DFT results

Crystal & Space group & Theory & Bulk elastic modulus [GPa] \\
\hline
MgHgTh2N4 & Pmm2 & HSE06 & 100 \\